First-principles data

crystal & symmetry & system & method & remark & result \\
\hline
GeSb2Te4 & R3m & - & r2SCAN with spin-orbit coupling & - & Eg (r2SCAN+SOC) 0.00 eV \\
Ba1 Cr2 O14 P4 & P-1, #2 & - & r2SCAN+U & - & ρ 3.54 g/cm3; energy above the lowest-energy combination of other phases -37 meV/atom \\
Al1 Ba2 Nd1 O5 & P2_1, #4 & (2 0 1) facet & r2SCAN meta-GGA & 4f levels left out & VBM depth below vacuum 3.8 eV \\
Cu2 Ga1 In1 Te4 & I-4, #82 & - & r2SCAN meta-GGA & - & volume per atom 29 Å³ per atom \\
Na3AlAs2 & Ibam & (010) surface & r2SCAN meta-GGA & - & VBM depth below vacuum 2.9 eV \\
Bi2 Ca3 Te6 & R-3m, #166 & - & r2SCANh, of the electrons alone, at long wavelengths & - & birefringence magnitude 0.603; refractive index (RI) 3.132 \\
Ge1 Ni1 Ta1 & Pnma, #62 & - & the Boltzmann equation for a metal (r2SCAN, scaled by Ziman's formula, with PBEsol's spin-orbit correction) & - & ρph(77 K) from Ziman's formula (r2SCAN, with any SOC correction) 10.56 μΩ·cm \\
Er1 Pm3 & P6_3/mmc, #194 & (20-21) facet & r2SCAN meta-GGA & - & surface formation energy 1.0 J/m² \\
Ca3 O4 Zn1 & R-3c, #167 & (11-20) facet & r2SCAN meta-GGA & - & surface formation energy 0.9 J/m² \\
As1 Cu1 Ge1 Zr1 & P4/nmm, #129 & - & r2SCAN, for the best-conducting or the mean polarisation & above a zero of ε1 at 1.24 eV that is too damped to count & lowest plasmon energy for the electric field along the most conductive direction or averaged over directions 18.04 eV \\
Er1 Fe1 Si1 & P4/nmm, #129 & - & r2SCAN meta-GGA & - & width of the hyperbolic energy window 0.00 eV; chroma in the L*a*b* color space 7; CIE L* 72; redness (a*) 5; b* value 5; plasma energy (minimum over polarisation directions) 1.82 eV \\
Ga1 N1 Ti1 V1 & P-3m1, #164 & (10-10) facet & r2SCAN meta-GGA & - & work function 3.9 eV \\
ilmenite-type MgSnO3 & - & temperature: 300, grain: 20, mass of: Mg, mass: 118.7 & Boltzmann equation in the hybrid HSE06, with Mg's mass set to 118.7 & - & direction-averaged κL (20 nm grains, 300 K, HSE06 phonon BTE, one element's mass modified) 3.20 W m-1 K-1 \\
C1 Cr2 & P-31m, #162 & wavelength: 633, thickness: 10 & DFT (PBEsol) & - & plasma energy (minimum over polarisation directions) 3.92 eV; intermediate-to-maximum principal plasma frequency ratio 0.96; optical reflectivity at a wavelength of 633 nm 60 %; LSPR quality factor −ε′/ε″ (λ = 633 nm) 0.08; CIE L* 81; redness (a*) 0.00 \\
In1 Sb2 Te1 & P4/mmm, #123 & - & r2SCAN+rVV10 & - & volume per atom 29 Å³ per atom \\
Ni2V4O9 & Cc & - & HSE06 hybrid DFT & - & volume per atom 10 Å³ per atom \\
B4 Cr1 Hf1 & Cmmm, #65 & - & r2SCAN meta-GGA & - & largest atomic magnetic moment 1.20 Bohr magnetons; magnetisation μ0M 0.00 T; magnitude of the spin polarization at the Fermi level 0.00 %; lowest energy among non-FM spin configurations, referenced to FM -15 meV per magnetic atom \\
V1 Zn2 & Cmmm, #65 & - & r2SCAN+rVV10 & - & largest atomic magnetic moment 1.68 Bohr magnetons; magnetisation μ0M 0.00 T; magnitude of the spin polarization at the Fermi level 0.00 %; lowest energy among non-FM spin configurations, referenced to FM -106 meV per magnetic atom \\
Se1 Si2 Te1 & R-3m, #166 & - & r2SCAN meta-GGA & - & modulus of rigidity (G) 48 GPa; Young's modulus (Y) 112 GPa \\
As1 S1 Y2 & R-3m, #166 & wavelength: 633, thickness: 10 & r2SCAN meta-GGA & - & plasma energy (minimum over polarisation directions) 4.87 eV; intermediate-to-maximum principal plasma frequency ratio 0.93; width of the transparency window above the lowest plasmon 0.26 eV; optical reflectivity at a wavelength of 633 nm 8 %; LSPR quality factor −ε′/ε″ (λ = 633 nm) 0.00; CIE L* 47 \\
N3 Sc3 Zr1 & I-43m, #217 & - & r2SCAN meta-GGA & - & modulus of rigidity (G) 115 GPa; Young's modulus (Y) 280 GPa \\
SrLuCuSe3 & Cmcm & - & r2SCAN meta-GGA & - & modulus of rigidity (G) 20 GPa; Young's modulus (Y) 54 GPa \\
Mn1 O8 W2 Y1 & P-1, #2 & - & r2SCAN+U & - & largest atomic magnetic moment 4.14 Bohr magnetons; magnetisation μ0M 0.00 T; lowest energy among non-FM spin configurations, referenced to FM -31 meV per magnetic atom \\
Cd1 Mg1 S1 Te1 & P3m1, #156 & - & r2SCAN+rVV10 & - & volume per atom 28 Å³ per atom \\